Q: What does PBEsol ΔSCF on r²SCAN+rVV10 geometries give for a C atom (in C11H24N3Zr; bonded to H, 2 C and Zr; one of 5 alike) of reacted ZrCp(NMe2)3 (turned into C11H24N3Zr (with H from the slab, on O)) on amorphous SiO2 with a surface OH density of 4.1 nm⁻² (adsorbate coverage of 0.69 per nm²) (remark: not checked against measurements; one small patch, and a learned potential made the glass; the surface is metastable, as it has a lower form; other products may be lower)?
A: The core-level C 1s binding-energy shift (relative to C bonded to H, 2 C and Zr in gaseous ZrCp(NMe2)3) is -0.10 eV.

Q: What does RPBE ΔSCF on r²SCAN+rVV10 geometries give for a C atom (bonded to H, N and C, and to 2 Mo of the surface) of intact adsorbed pyridine on bare (110)-oriented molybdenum surface (adsorbate coverage of 0.89 per nm²) (remark: not checked against measurements)?
A: The core-level C 1s binding-energy shift (relative to C bonded to H, N and C in gaseous pyridine, after adding the adsorbate-free surface's work function) is -1.64 eV.